Simulation summary

DD-r²SCAN + one-dimensional multiphonon theory with HSE06 coupling gives a carbon-on-silicon substitution next to a carbon-on-silicon substitution (CSi–CSi) in β-trisilicon tetranitride (P6_3/m) (total magnetic moment 1 μB for q = -1 and 0 μB for q = -2, metastable configuration at q = -1) (remark: one charge is never the lowest (negative U); from an extrapolated curve; such values missed their lab check badly, and real capture can be far faster) a direct multiphonon capture cross-section at 300 K (hole capture at charge -2) of 4.9e-15 cm².
HSE06 + one-dimensional multiphonon theory predicts that a copper-on-zinc substitution (CuZn) in cubic zinc monoselenide (total magnetic moment 1 μB for q = 0 and 0 μB for q = -1) (remark: from an extrapolated curve; other routes probably dominate; such values missed their lab check badly, and real capture can be far faster) has a direct multiphonon capture cross-section at 300 K (hole capture at charge -1) of 4.1e-17 cm², a direct multiphonon capture cross-section at 150 K (hole capture at charge -1) of 1.3e-18 cm², a direct multiphonon capture cross-section at 450 K (hole capture at charge -1) of 3.1e-16 cm², a direct multiphonon capture coefficient at 300 K (hole capture at charge -1) of 5e-10 cm³/s and an activation energy of the capture cross-section near 300 K (hole capture at charge -1) of 0.14 eV.
HISS + one-dimensional multiphonon theory with HSE06 coupling predicts that a technetium substitutional on zinc in wurtzite OZn (N↑ − N↓ equivalent to 2 μB at q = +3 and 1 μB at q = +2) (remark: the spin is unsure; from an extrapolated curve; other routes probably dominate; depends on where the coupling is taken; such values missed their lab check badly, and real capture can be far faster) has a direct multiphonon capture cross-section at 300 K (electron capture at charge +3) of 1.1e-18 cm².
r²SCAN + one-dimensional multiphonon theory with HSE06 coupling predicts that Ga on In's site next to a vacancy of In in bixbyite In2O3 (Ia-3) (on the In site with 6 O neighbours at a mean 2.19 Å and the In site with 6 O neighbours at a mean 2.19 Å, net spin 2 μB at charge +1 and 1 μB at charge 0) (remark: the same atoms are lower as another defect; the host also self-traps holes; such values missed their lab check badly, and real capture can be far faster) has a direct multiphonon capture cross-section at 300 K (hole capture at charge 0) of 6.9e-16 cm².
DD-r²SCAN + one-dimensional multiphonon theory with HSE06 coupling predicts that a rhenium-on-titanium substitution (ReTi) in rutile titanium(IV) oxide (total magnetic moment 2 μB for q = +1 and 3 μB for q = 0, metastable configuration at q = +1) (remark: the carrier changes its orbital on the way; depends on the cell's size; the host also self-traps holes; from an extrapolated curve; such values missed their lab check badly, and real capture can be far faster) has a direct multiphonon capture cross-section at 300 K (hole capture at charge 0) of 2e-21 cm².
HISS + one-dimensional multiphonon theory with HSE06 coupling gives a substitutional arsenic atom next to a substitutional bismuth atom (AsGe–BiGe) in diamond-cubic germanium (Fd-3m) (total magnetic moment 0 μB for q = +2 and 1 μB for q = +1) (remark: one charge is never the lowest (negative U); the pair isn't bound at some charges; other routes probably dominate; such values missed their lab check badly, and real capture can be far faster) a direct multiphonon capture cross-section at 300 K (hole capture at charge +1) of 4.5e-19 cm².
r²SCAN + one-dimensional multiphonon theory with HSE06 coupling predicts that a rhodium interstitial (Rh_i) in zinc blende gallium monoarsenide (F-43m) (total magnetic moment 2 μB for q = +1 and 1 μB for q = 0) (remark: from an extrapolated curve; other routes probably dominate; such values missed their lab check badly, and real capture can be far faster) has a direct multiphonon capture cross-section at 300 K (hole capture at charge 0) of 9.6e-17 cm².
r²SCAN + one-dimensional multiphonon theory with HSE06 coupling gives a molybdenum-on-aluminum substitution (MoAl) in α-aluminum(III) oxide (R-3c) (total magnetic moment 1 μB for q = +2 and 2 μB for q = +1) (remark: from an extrapolated curve; depends on where the coupling is taken; such values missed their lab check badly, and real capture can be far faster) a direct multiphonon capture cross-section at 300 K (hole capture at charge +1) of 6.6e-20 cm².
r²SCAN + one-dimensional multiphonon theory with HSE06 coupling predicts that a copper-on-silicon substitution (CuSi) in 3C-carborundum (total magnetic moment 2 μB for q = +1 and 3 μB for q = 0) (remark: the spin is unsure; such values missed their lab check badly, and real capture can be far faster) has a direct multiphonon capture cross-section at 300 K (hole capture at charge 0) of 3.5e-15 cm².
HISS + one-dimensional multiphonon theory with HSE06 coupling predicts that a substitutional selenium atom (SeC) in diamond (carbon) (total magnetic moment 1 μB for q = -1 and 0 μB for q = -2, metastable configuration at q = -1) (remark: such values missed their lab check badly, and real capture can be far faster) has a direct multiphonon capture cross-section at 300 K (electron capture at charge -1) of 7.6e-18 cm².
r²SCAN + one-dimensional multiphonon theory with HSE06 coupling gives a hafnium-on-indium substitution next to the oxygen self-interstitial (Hf_In–O_i) in monoclinic indium gallium zinc oxide (P2/m) (cation-ordered structure, In site coordinated by 6 O, average distance 2.19 Å, total magnetic moment 1 μB for q = 0 and 0 μB for q = -1) (remark: one charge is never the lowest (negative U); other routes probably dominate; such values missed their lab check badly, and real capture can be far faster) a direct multiphonon capture cross-section at 300 K (electron capture at charge 0) of 1.3e-20 cm².
DD-r²SCAN + one-dimensional multiphonon theory with HSE06 coupling gives a gold-on-zirconium substitution (AuZr) in baddeleyite (zirconium(IV) oxide) (total magnetic moment 1 μB for q = -2 and 0 μB for q = -3, metastable configuration at q = -3) (remark: depends on where the coupling is taken; such values missed their lab check badly, and real capture can be far faster) a direct multiphonon capture cross-section at 300 K (electron capture at charge -2) of 1.2e-18 cm².